Simulation summary

Within ωB97M-V/SMD//B3LYP-D4, the aqueous cleavage of the Si-O bond of Si(NHSiH3)(OSiH3)(OH)-OSiH3 (a cluster model of silicon oxynitride) by HF2⁻ (3 further explicit waters, etchant at 1 mol/L, associative path) (remark: this method missed its lab check) is found to have a largest free energy barrier at 25 °C measured from the reactants or any preceding minimum of 41.5 kJ mol⁻¹, a common logarithm of the transition-state theory (TST) rate per bond per second in 1 molar etchant at 25 °C of 5.5 and a log_10 of the second-order transition-state theory rate constant per bond in M⁻¹ s⁻¹ (25 °C, dilute limit) of 5.5. Within ωB97M-V/SMD//B3LYP-D4, the silicon nitride wet-etch step in which aqueous H3O⁺ breaks the Si-N bond of the model cluster SiF3-N(SiH3)2 by acid hydrolysis (3 further explicit waters, etchant at 1 mol/L, associative path) (remark: this method missed its lab check; ωB97M-V's Si-N barriers are far below those from measured etch rates) is found to have a largest free energy barrier at 25 °C measured from the reactants or any preceding minimum of 70.7 kJ mol⁻¹, a common logarithm of the transition-state theory (TST) rate per bond per second in 1 molar etchant at 25 °C of 0.4 and a log_10 of the second-order transition-state theory rate constant per bond in M⁻¹ s⁻¹ (25 °C, dilute limit) of 0.4. Within PBE0-D3(BJ)/SMD//B3LYP-D4, the hydrolysis of the Si-Si bond in Si(SiH3)3-SiH3 (a cluster model of silicon) in aqueous solution (3 further explicit waters, in pure water, direct path with no adduct) (remark: this method missed its lab check) is found to have a largest free energy barrier at 25 °C measured from the reactants or any preceding minimum of 151.0 kJ mol⁻¹ and a log₁₀(k_TST/s⁻¹) per bond (pure H₂O, 25 °C) of -13.7. the F⁻-assisted reaction SiH2(GeH3)-GeH3 + H2O (aq, Si-Ge cleavage, SiGe cluster model) (3 further explicit waters, etchant at 1 mol/L, direct path with no adduct) was studied in r2SCAN-D4/SMD//B3LYP-D4 (remark: this method missed its lab check; ωB97M-V's barriers for Ge and SiGe are far above those from measured etch rates), where its largest free energy barrier at 25 °C measured from the reactants or any preceding minimum equals 92.2 kJ mol⁻¹ and its common logarithm of the transition-state theory (TST) rate per bond per second in 1 molar etchant at 25 °C equals -3.4. the silicon nitride wet-etch step in which aqueous H3O⁺ breaks the Si-N bond of the model cluster SiH(OH)2-NHSiH3 by acid hydrolysis (3 further explicit waters, etchant at 1 mol/L, associative path) was studied in PBE0-D3(BJ)/SMD//B3LYP-D4 (remark: this method missed its lab check; the vibrations don't confirm a saddle; ωB97M-V's Si-N barriers are far below those from measured etch rates), where its largest free energy barrier at 25 °C measured from the reactants or any preceding minimum equals 41.8 kJ mol⁻¹ and its common logarithm of the transition-state theory (TST) rate per bond per second in 1 molar etchant at 25 °C equals 5.5. HF-mediated Ga–Sb bond scission in the GaSb model cluster Ga(OH)2(H2O)-SbH2 in water (3 further explicit waters, etchant at 1 mol/L, a second alternative to the lowest path found, a path on which the metal first binds the new group) was studied in r2SCAN-D4/SMD//B3LYP-D4 (remark: this method missed its lab check; the metal has fewer neighbors than in many solids, so may react far more easily than its film; the metal may hold too few waters; ωB97M-V's barriers on metals are below measured ones), where its largest free energy barrier at 25 °C measured from the reactants or any preceding minimum equals 127.4 kJ mol⁻¹. Within LC-ωPBE-D3(BJ)/SMD//B3LYP-D4, the aqueous oxidation of the Si-H bond of SiH(SiH3)2-H (a cluster model of silicon) by H2O2 with F⁻ (3 further explicit waters, etchant at 1 mol/L, its parts already together, an alternative to the lowest path found, multistep oxidation) (remark: this method missed its lab check) is found to have a largest free energy barrier at 25 °C measured from the reactants or any preceding minimum of 153.8 kJ mol⁻¹. the HF-induced splitting of the Si–N bond in a water-solvated silicon nitride cluster (Si(NHSiH3)(NH2)2-NH2) (3 further explicit waters, etchant at 1 mol/L, associative path) was studied in r2SCAN-D4/SMD//B3LYP-D4 (remark: this method missed its lab check; ωB97M-V's Si-N barriers are far below those from measured etch rates), where its largest free energy barrier at 25 °C measured from the reactants or any preceding minimum equals 19.7 kJ mol⁻¹ and its common logarithm of the transition-state theory (TST) rate per bond per second in 1 molar etchant at 25 °C equals 9.3. the aqueous cleavage of the Si-N bond of Si(NH2)2(OH)-NHSiH3 (a cluster model of silicon nitride) by H2O2 (keeping its O-O bond) (3 further explicit waters, etchant at 1 mol/L, an alternative to the lowest path found, associative path) was studied in r2SCAN-D4/SMD//B3LYP-D4 (remark: this method missed its lab check; ωB97M-V's Si-N barriers are far below those from measured etch rates), where its largest free energy barrier at 25 °C measured from the reactants or any preceding minimum equals 46.2 kJ mol⁻¹. Within LC-ωPBE-D3(BJ)/SMD//B3LYP-D4, Y silicate Y-O scission by HF2⁻ (Y(OH)2(H2O)-OSi(OH)3 cluster, aqueous phase) (3 further explicit waters, etchant at 1 mol/L, an alternative to the lowest path found, a path on which the metal first binds the new group) (remark: this method missed its lab check; the metal has fewer neighbors than in many solids, so may react far more easily than its film; the metal may hold too few waters; ωB97M-V's barriers on metals are below measured ones; forms with a further bridge, which can be much lower, were left out) is found to have a largest free energy barrier at 25 °C measured from the reactants or any preceding minimum of 42.3 kJ mol⁻¹. Within r2SCAN-D4/SMD//B3LYP-D4, nucleophilic cleavage of the Ge–H bond in Ge(GeH3)F2–H (a cluster model for Ge) by the F⁻ anion in aqueous media (3 further explicit waters, etchant at 1 mol/L, associative path) (remark: this method missed its lab check; ωB97M-V's barriers for Ge and SiGe are far above those from measured etch rates) is found to have a largest free energy barrier at 25 °C measured from the reactants or any preceding minimum of 108.0 kJ mol⁻¹ and a common logarithm of the transition-state theory (TST) rate per bond per second in 1 molar etchant at 25 °C of -6.1. Within ωB97M-V/SMD//B3LYP-D4, HCl-mediated Zr–O bond scission in the ZrO2 model cluster ZrF3-OZr(OH)3 in water (3 further explicit waters, etchant at 1 mol/L, its parts already together, a path on which the metal first binds the new group) (remark: this method missed its lab check; the metal has fewer neighbors than in many solids, so may react far more easily than its film; the metal may hold too few waters; ωB97M-V's barriers on metals are below measured ones; forms with a further bridge, which can be much lower, were left out) is found to have a Gibbs free energy barrier at 25 °C (largest rise from the reactants or any preceding minimum, including off-path minima) of 60.8 kJ mol⁻¹ and a log10 of the Eyring rate constant per bond (s⁻¹) at 25 °C and 1 M preassociated etchant of 2.1. the Si–Si oxidation reaction between the HO2⁻ anion and the SiH2(OH)–Si(OH)3 molecular cluster model of silicon in water (3 further explicit waters, etchant at 1 mol/L, multistep oxidation) was studied in ωB97M-V/C-PCM//B3LYP-D4 (remark: this method missed its lab check), where its largest free energy barrier at 25 °C measured from the reactants or any preceding minimum equals 33.1 kJ mol⁻¹ and its common logarithm of the transition-state theory (TST) rate per bond per second in 1 molar etchant at 25 °C equals 7.0. the reaction Si(OH)3-SiH3 + OH⁻ (Si-Si cleavage, aqueous, Si cluster model) (no further explicit waters, etchant at 1 mol/L, associative path) was studied in r2SCAN-D4/SMD//B3LYP-D4 (remark: this method missed its lab check; with so few waters the separated reactants lie too high, so the etchant seems too reactive), where its largest free energy barrier at 25 °C measured from the reactants or any preceding minimum equals 57.9 kJ mol⁻¹ and its common logarithm of the transition-state theory (TST) rate per bond per second in 1 molar etchant at 25 °C equals 2.6. aqueous Si-O bond rupture in the Si(NHSiH3)2(OH)-OSiH3 cluster model of Si oxynitride with HF and H3O⁺ as co-reactants (3 further explicit waters, etchant at 1 mol/L, its parts already together, associative path) was studied in r2SCAN-D4/SMD//B3LYP-D4 (remark: this method missed its lab check), where its largest free energy barrier at 25 °C measured from the reactants or any preceding minimum equals 38.8 kJ mol⁻¹ and its log10 of the Eyring rate constant per bond (s⁻¹) at 25 °C and 1 M preassociated etchant equals 6.0. hydrolysis of the Sn–O bond in the SnO2 cluster model Sn(OH)3-OSn(OH)3 by H2O in aqueous solution (no further explicit waters, etchant at 1 mol/L, hydrolysis) was studied in r2SCAN-D4/SMD//B3LYP-D4 (remark: this method missed its lab check; the metal has fewer neighbors than in many solids, so may react far more easily than its film; the metal may hold too few waters; ωB97M-V's barriers on metals are below measured ones; forms with a further bridge, which can be much lower, were left out), where its largest free energy barrier at 25 °C measured from the reactants or any preceding minimum equals 37.2 kJ mol⁻¹ and its log₁₀(k_TST/s⁻¹) per bond (pure H₂O, 25 °C) equals 6.3.